Calculated properties

compound; symmetry; system; measured; functional; remark; result
Al₄AsNSb₂; P3m1; -; -; r²SCAN; -; "density 4.054 g/cm³; mean distance to the nearest neighbour 2.316 Å; lattice constant a 3.974 Å; lattice constant c 13.19 Å; mean distance from the Al site to its first shell of neighbours 2.412 Å"
PbS₂Sn; Amm2; -; PbS2Sn (teallite, Pnma): density = 6.501 g/cm³; r²SCAN+rVV10; -; "density 6.524 g/cm³; mean distance to the nearest neighbour 2.636 Å; lattice constant a 4.151 Å; lattice constant b 4.105 Å; lattice constant c 11.65 Å; mean distance from the S site to its first shell of neighbours 2.828 Å"
GeIr₂SiZr; I4mm; -; -; r²SCAN; -; "density 11.91 g/cm³; mean distance to the nearest neighbour 2.497 Å; lattice constant a 4.004 Å; lattice constant c 30.08 Å; mean distance from the Ir site to its 4 nearest neighbours 2.410 Å"
O₃SnZr; Amm2; -; -; PBEsol; -; "density 6.017 g/cm³; mean distance to the nearest neighbour 2.040 Å; lattice constant a 4.038 Å; lattice constant b 5.874 Å; lattice constant c 6.002 Å; mean distance from the Sn site to its 5 nearest neighbours 2.464 Å"
IrMn₈; I4/mmm; -; -; r²SCAN; "not the ground state; doubtful"; "density 10.69 g/cm³; mean distance to the nearest neighbour 2.417 Å; lattice constant a 7.483 Å; lattice constant c 3.507 Å; mean distance from the Mn site to its 12 nearest neighbours 2.484 Å"
Sn6S2PoTe3; C2/m; -; -; r²SCAN; -; "density 6.250 g/cm³; mean distance to the nearest neighbour 2.942 Å; lattice constant a 7.556 Å; lattice constant b 13.48 Å; lattice constant c 7.611 Å; β of the conventional cell 110.3 °"
SSeSi₄Te₂Zr₄; Ama2; -; -; PBEsol; -; "density 6.052 g/cm³; mean distance to the nearest neighbour 2.676 Å; lattice constant a 7.207 Å; lattice constant b 7.229 Å; lattice constant c 17.77 Å"
V6CoSi7; P4/mmm; -; -; PBEsol; -; "density 5.479 g/cm³; mean distance to the nearest neighbour 2.551 Å; lattice constant a 2.594 Å; lattice constant c 25.27 Å; mean distance from the V site to its 8 nearest neighbours 2.599 Å"
BiC₃N₆Y; Cm; -; -; r²SCAN; -; "density 4.730 g/cm³; mean distance to the nearest neighbour 1.436 Å; lattice constant a 14.60 Å; lattice constant b 3.840 Å; lattice constant c 5.264 Å; β of the conventional cell 96.11 °"
Co₇Mn; Fm3̄m; (110) biaxial strain, ε = -1%; -; PBEsol; -; "density 9.372 g/cm³; mean distance to the nearest neighbour 2.434 Å; shortest distance from Mn to its first shell of neighbours 2.434 Å; longest distance from Mn to its first shell of neighbours 2.472 Å; strain normal to the (110) plane 0.534 %"
Ni4AgSn2Sb; I4/mmm; -; -; r²SCAN; -; "density 8.496 g/cm³; mean distance to the nearest neighbour 2.564 Å; lattice constant a 5.133 Å; lattice constant c 10.41 Å; mean distance from the Ag site to its 6 nearest neighbours 2.593 Å"
As₂MnNiSr; I4̄m2; -; -; PBEsol; -; "density 6.297 g/cm³; mean distance to the nearest neighbour 2.551 Å; lattice constant a 3.992 Å; lattice constant c 11.62 Å; mean distance from the Mn site to its 4 nearest neighbours 2.376 Å"
germanium diselenide; P3̄m1; -; GeSe2 (amorphous): density = 4.16 g/cm³ (293 K); r²SCAN+rVV10; -; "density 5.548 g/cm³; mean distance to the nearest neighbour 2.558 Å; lattice constant a 3.598 Å; lattice constant c 6.156 Å; shortest distance from Ge to another atom 2.558 Å"
silver zinc tin sulfide; P4̄2c; -; Ag2ZnSnS4 (pirquitasite, I-4): density = 4.822 g/cm³ (X-ray density, natural mineral); r²SCAN; -; "density 4.779 g/cm³; mean distance to the nearest neighbour 2.411 Å; lattice constant a 5.803 Å; lattice constant c 10.90 Å; mean distance from the Ag site to its 4 nearest neighbours 2.541 Å"
As₂Bi₂Hf₃Ti; P6̄m2; -; -; r²SCAN; -; "density 10.96 g/cm³; mean distance to the nearest neighbour 2.713 Å; lattice constant a 3.904 Å; lattice constant c 26.43 Å"
HfIrSn; Pnma; -; -; r²SCAN; -; "density 14.02 g/cm³; mean distance to the nearest neighbour 2.717 Å; lattice constant a 6.901 Å; lattice constant b 4.251 Å; lattice constant c 7.901 Å; shortest distance from Ir to another atom 2.685 Å"
Ag₂AuCu₃Zn₈; Pm; P = 5 GPa; -; r²SCAN; doubtful: the cells may differ in a second way, such as a distortion that only some of them made, so their differences needn't come from the stated change; "density 9.788 g/cm³; mean distance to the nearest neighbour 2.592 Å; shortest distance from Zn to its first shell of neighbours 2.548 Å; longest distance from Zn to its first shell of neighbours 2.852 Å; change in volume -8.486 %"
MoSnS2Te2; P-3m1; -; -; r²SCAN+rVV10; doubtful: the cell's symmetry or starting geometry may have kept it from a lower structure; "density 6.280 g/cm³; mean distance to the nearest neighbour 2.824 Å; lattice constant a 3.224 Å; lattice constant c 15.68 Å; mean distance from the Mo site to its 6 nearest neighbours 2.424 Å"
Cd3PbS2Te2; Pm; -; -; HSE06; -; "density 5.680 g/cm³; mean distance to the nearest neighbour 2.697 Å; lattice constant a 7.401 Å; lattice constant b 4.395 Å; lattice constant c 8.384 Å; β of the conventional cell 112.2 °"
MnNiPt₆Re; Fmm2; -; -; PBEsol; doubtful; "density 19.19 g/cm³; mean distance to the nearest neighbour 2.623 Å; lattice constant a 3.834 Å; lattice constant b 11.54 Å; lattice constant c 11.50 Å; mean distance from the Re site to its 12 nearest neighbours 2.658 Å"
C6Br3F3; C2/c; -; -; r²SCAN+D3(BJ); -; "density 3.029 g/cm³; mean distance to the nearest neighbour 1.487 Å; lattice constant b 12.92 Å; β of the conventional cell 118.4 °; mean distance from the Br site to its first shell of neighbours 1.873 Å"
chalcopyrite cadmium tin arsenide; I4̄2d; -; density = 5.72 g/cm³ (chalcopyrite), a = 6.089, c = 11.925 Å (chalcopyrite, 298 K); r²SCAN; -; "density 5.574 g/cm³; mean distance to the nearest neighbour 2.634 Å; lattice constant a 6.144 Å; lattice constant c 12.03 Å; mean distance from the Sn site to its 4 nearest neighbours 2.626 Å"
LaPb; Pm3̄m; -; -; r²SCAN; -; "density 8.818 g/cm³; mean distance to the nearest neighbour 3.485 Å; lattice constant a 4.024 Å; mean distance from the Pb site to its 8 nearest neighbours 3.485 Å"
Ca₃Ga₃PdSn₂; P6̄2m; -; -; PBEsol; -; "density 5.603 g/cm³; mean distance to the nearest neighbour 2.836 Å; lattice constant a 7.205 Å; lattice constant c 4.438 Å; mean distance from the Ca site to its first shell of neighbours 2.931 Å"